Q: What does r2SCAN give for an atomically thin sheet of Ga3 In3 S2 Se4 (remark: doubtful: it includes the strain energy of another functional's geometry)?
A: The mixing energy relative to isostructural In3Se2S and Ga3Se2S sheets is 17.45 meV/atom.